DFT results

At the PBEsol on r²SCAN geometries level, vacancy-assisted platinum migration in Hf [#194] (on Hf's site, paired with a vacancy of Hf) (remark: the same calculation in r2SCAN missed its lab check on differences between solutes) shows an activation energy of diffusion with equilibrium vacancies of 3.13 eV and an activation energy of diffusion at a fixed vacancy concentration of 0.77 eV. At the r²SCAN+rVV10 level, the reaction Ge2H5* + H* → GeH2* + GeH4(g) (elimination from an adsorbed fragment; the group's GeH3 leaves with the other site's H, and its Ge atom bonds to that site) at the two atoms of one dimer (Si-Ge2H5 and Si-H) on (001)-oriented Si with an otherwise H-saturated 2×1 surface reconstruction (2.36 nm² cell) (remark: not checked against measurements; other bonds change too) shows a reaction energy (to the separated products) of 1.68 eV, a reaction energy (to the adsorbed products, before desorption) of 1.44 eV and a desorption energy of the gaseous product of 0.24 eV. According to r²SCAN+rVV10, O-deficient, Ho-doped monoclinic HfO2 (P21/c), 12.5% of cation sites holding Ho and 3.12% of O sites empty for charge neutrality (stress-free, one quasi-random Hf28Ho4O62 cell) (remark: not checked against measurements) has a shortest edge of the pseudocubic cell of 5.140 Å, a middle edge of the pseudocubic cell of 5.198 Å and a longest edge of the pseudocubic cell of 5.297 Å. At the RPBE level, diffusion of the interstitial N along the Σ5 (310)[001] symmetric tilt grain boundary in fluorite NiSi2 (remark: not checked against measurements) shows a segregation energy from the same defect in bulk NiSi2 (negative if bound) of -1.78 eV. At the PBEsol ΔSCF on r²SCAN+rVV10 geometries level, a Cl atom (bonded to Si of the surface) of reacted HCl (split into Cl (on Si) and H (on C)) on clean 4H-SiC(11-20) surface (coverage 0.93 per nm²) (remark: other products may be lower) shows a core-level Cl 2p3/2 binding energy (from the vacuum level of the adsorbate-free surface, calibrated to one measured line) of 204.11 eV. According to DFT (r2SCAN), a Si vacancy with added 3 H near the interface of pseudomorphic Si0.75Ge0.25 on Si(001) (3.4 Å into the Si from interface 1) (remark: one site in one model; not checked against measurements) has a passivation reaction energy (negative if exothermic) exchanging atoms with H2 molecules (Fermi level at mid-gap of Si0.75Ge0.25) of -2.16 eV. According to r²SCAN on HSE06 geometries, a hydrogen–indium defect pair (H_i–In_Hf) in monoclinic HfO2 (charge -1, spin 1/2, about C1 symmetry, nucleus: H with 1 O at 0.98 Å and 1 Hf at 2.38 Å, part of the defect, 2.38 Å from the atom with the most spin) (remark: this charge is never the stable one) has an isotropic ¹H hyperfine coupling a of 8.02 MHz, an axial ¹H hyperfine coupling b (A∥ = a + 2b) of 1.84 MHz and a net spin on the atom (in its Voronoi cell) of 0.011 electrons. According to r²SCAN with a full core hole, an O atom (neighbours Ga at 1.79 Å (which has 4 O), Zn at 1.87 Å (4 O), In at 2.15 Å (5 O)) in amorphous InGaZnO4 with a low mass density of 5.24 g cm⁻³ (defect-free, quenched sample 6, 1 eV broadening, energy scale calibrated to ZnO's measured peak) (remark: not checked against measurements; a learned potential made the glass) has a peak cross-section of the O K-edge absorption (1st of 2 peaks) of 1.11 Mb and a peak cross-section of the O K-edge absorption (2nd of 2 peaks) of 0.48 Mb. At the DFT (r2SCAN) level, MoSi2 [P6222] (C40 structure, in shear on (0001) along [01-10], other stresses relaxed) (remark: treated as a metal, though r2SCAN gives it a small gap) shows a lowest phonon frequency (of the zone-centre optical modes, negative if imaginary, at 21% shear strain) of 3.12 THz. According to HSE06 on r²SCAN+rVV10 geometries, wurtzite GaN co-doped with Li (8.33% of cation sites) and Hf (16.7% of cation sites) (stress-free, one quasi-random Ga36Hf8Li4N48 cell) (remark: this method missed its lab check) has a computed band gap (counting any defect levels) of 2.37 eV. At the PBEsol on r²SCAN geometries level, an extra Li atom in amorphous Ta40W35Si25 (relaxed from the largest voids, mean over sites) (remark: the same calculation in r2SCAN missed its lab check; a learned potential made the glass; other atoms move most in some hops; the glass settled further at some sites; single hops understate the barrier to diffusion) shows a barrier of the easiest single hop of 1.12 eV and a solution energy at the easiest hop's saddle (against bulk Li) of 1.91 eV. At the transition-state theory on PBEsol level, a single Ti adatom at a B-type step on Ti(0001) (remark: the same calculation in r2SCAN+rVV10 missed its lab check on barriers; functionals disagree on its spin; the prefactor is assumed, and may be tenfold off) shows a rate per path of descending the step by exchange (25 °C) of 2.4e+06 s⁻¹, a rate per path of descending the step by exchange (100 °C) of 3.4e+07 s⁻¹, a rate per path of descending the step by exchange (250 °C) of 7.1e+08 s⁻¹ and a rate per path of descending the step by exchange (400 °C) of 3.9e+09 s⁻¹.